## gaseous AlMe(SH), name: methyl(sulfanyl)aluminium
binary-encounter-Bethe (BEB) theory on Hartree-Fock orbitals with an ωB97M-V threshold results
remark: not checked against measurements
total EI cross section (8 eV): 0.132 Å²
total EI cross section (10 eV): 0.571 Å²
total EI cross section (12 eV): 1.34 Å²
total EI cross section (15 eV): 2.78 Å²
total EI cross section (20 eV): 5.47 Å²
total EI cross section (30 eV): 8.57 Å²

## gaseous Al(EtCp)Me2, name: (ethylcyclopentadienyl)dimethylaluminium
binary-encounter-Bethe (BEB) theory on Hartree-Fock orbitals with an ωB97M-V threshold results
remark: not checked against measurements
total EI cross section (8 eV): 0.0146 Å²
total EI cross section (10 eV): 0.593 Å²
total EI cross section (12 eV): 1.57 Å²
total EI cross section (15 eV): 3.78 Å²
total EI cross section (20 eV): 9.18 Å²
total EI cross section (30 eV): 17.1 Å²

## gaseous LuF2, name: lutetium difluoride
binary-encounter-Bethe (BEB) theory on Hartree-Fock orbitals with an ωB97M-V threshold results
remark: not checked against measurements; Hartree-Fock's electronic state may differ from DFT's
total EI cross section (8 eV): 0.210 Å²
total EI cross section (10 eV): 0.628 Å²
total EI cross section (12 eV): 0.967 Å²
total EI cross section (15 eV): 1.34 Å²
total EI cross section (20 eV): 2.19 Å²
total EI cross section (30 eV): 3.65 Å²

## gaseous InMe2(NiPr2), name: (diisopropylamido)dimethylindium
binary-encounter-Bethe (BEB) theory on Hartree-Fock orbitals with an ωB97M-V threshold results
remark: not checked against measurements
total EI cross section (8 eV): 0.170 Å²
total EI cross section (10 eV): 0.640 Å²
total EI cross section (12 eV): 1.48 Å²
total EI cross section (15 eV): 3.68 Å²
total EI cross section (20 eV): 9.90 Å²
total EI cross section (30 eV): 18.9 Å²

## gaseous Hf(OH)3, name: trihydroxohafnium
binary-encounter-Bethe (BEB) theory on Hartree-Fock orbitals with an ωB97M-V threshold results
remark: not checked against measurements; Hartree-Fock's electronic state may differ from DFT's
total EI cross section (8 eV): 0.314 Å²
total EI cross section (10 eV): 0.733 Å²
total EI cross section (12 eV): 1.07 Å²
total EI cross section (15 eV): 1.89 Å²
total EI cross section (20 eV): 3.74 Å²
total EI cross section (30 eV): 6.49 Å²

## gaseous Nb(NH2)2, name: diamidoniobium
binary-encounter-Bethe (BEB) theory on Hartree-Fock orbitals with an ωB97M-V threshold results
remark: not checked against measurements; Hartree-Fock's electronic state may differ from DFT's
total EI cross section (8 eV): 0.299 Å²
total EI cross section (10 eV): 0.955 Å²
total EI cross section (12 eV): 1.89 Å²
total EI cross section (15 eV): 3.35 Å²
total EI cross section (20 eV): 5.64 Å²
total EI cross section (30 eV): 8.49 Å²

## gaseous VCp, name: (cyclopentadienyl)vanadium
binary-encounter-Bethe (BEB) theory on Hartree-Fock orbitals with an ωB97M-V threshold results
remark: not checked against measurements; Hartree-Fock's electronic state may differ from DFT's
total EI cross section (8 eV): 1.25 Å²
total EI cross section (10 eV): 2.20 Å²
total EI cross section (12 eV): 3.37 Å²
total EI cross section (15 eV): 4.89 Å²
total EI cross section (20 eV): 7.67 Å²
total EI cross section (30 eV): 11.5 Å²

## gaseous Ru(cod), name: (1,5-cyclooctadiene)ruthenium
binary-encounter-Bethe (BEB) theory on Hartree-Fock orbitals with an ωB97M-V threshold results
remark: not checked against measurements; Hartree-Fock's electronic state may differ from DFT's
total EI cross section (8 eV): 0.438 Å²
total EI cross section (10 eV): 1.37 Å²
total EI cross section (12 eV): 3.03 Å²
total EI cross section (15 eV): 6.18 Å²
total EI cross section (20 eV): 11.9 Å²
total EI cross section (30 eV): 19.8 Å²